- alpha-AlF3 (space group R-3c, rhombohedral), carbon interstitial defect (C_i): DD-RSH-CAM (remark: a lower state may be missing; a charge may not be stable; this method missed its lab check on levels) emission width at 300 K (electron capture at charge +1) 1.27 eV
- 4H-SiC (space group P63mc, hexagonal), silicon-site tantalum (Ta_Si), on the 2a site with 4 C neighbours at a mean 1.88 Å: DD-RSH-CAM (remark: a lower state may be missing) emission width at 300 K (hole capture at charge 0) 0.44 eV
- cubic Cu2O (space group Pn-3m, cubic), oxygen-site fluorine (F_O): HSE (remark: a charge may not be stable; this method missed its lab check on levels) emission width at 300 K (electron capture at charge 0) 0.21 eV
- cubic ordered In0.75Al0.25As (space group P-43m, cubic), chromium interstitial defect (Cr_i), an ordered alloy: DD-RSH-CAM (remark: a lower state may be missing; a charge may not be stable; this method missed its lab check on levels) emission width at 300 K (electron capture at charge +2) 0.22 eV
- trigonal LiNbO3, lithium-site titanium (Ti_Li): HSE (remark: this method missed its lab check on levels) emission width at 300 K (hole capture at charge +2) 0.74 eV
- rock-salt MgO, oxygen-site sulfur (S_O): HSE emission width at 300 K (electron capture at charge +1) 0.65 eV
- zinc-blende GaP, molybdenum interstitial defect (Mo_i): DD-RSH-CAM (remark: a lower state may be missing; this method missed its lab check on levels) emission width at 300 K (electron capture at charge +1) 0.23 eV
- tetragonal ordered Ge0.25Si0.75 (space group P-4m2, tetragonal), germanium-site gold (Au_Ge), an ordered alloy: HSE (remark: this method missed its lab check on levels) emission width at 300 K (hole capture at charge -1) 0.20 eV
- anatase TiO2 (space group I41/amd), vanadium (V, which isn't a vacancy) on Ti's site: DD-RSH-CAM (remark: this method missed its lab check on levels) emission width at 300 K (electron capture at charge +1) 0.76 eV
- 2H-WS2, ruthenium interstitial defect (Ru_i): HSE (remark: a lower state may be missing; this method missed its lab check on levels) emission width at 300 K (hole capture at charge -1) 0.20 eV
- hexagonal GaN, gallium-site mercury (Hg_Ga): DD-RSH-CAM (remark: a charge may not be stable; this method missed its lab check on levels) emission width at 300 K (electron capture at charge 0) 0.42 eV
- β-Si3N4, silicon-site hafnium (Hf_Si): DD-RSH-CAM emission width at 300 K (hole capture at charge -1) 0.76 eV
- zinc-blende GeSi (space group F-43m), O on Ge's site: HSE (remark: a less sure level) emission width at 300 K (hole capture at charge -1) 0.25 eV
- zinc-blende ZnSe (space group F-43m), Cu on Zn's site: HSE (remark: this method missed its lab check on levels) emission width at 300 K (electron capture at charge 0) 0.25 eV
- YAG (Y3Al5O12) (space group Ia-3d, cubic), aluminum-site silicon (Si_Al), on the 24d site with 4 O neighbours at a mean 1.77 Å: DD-RSH-CAM (remark: this method missed its lab check on levels) emission width at 300 K (hole capture at charge 0) 0.68 eV
- beta-Ga2O3 (space group C2/m, monoclinic), gallium-site sodium (Na_Ga), on the 4i site with 6 O neighbours at a mean 1.99 Å: DD-RSH-CAM emission width at 300 K (electron capture at charge -1) 0.74 eV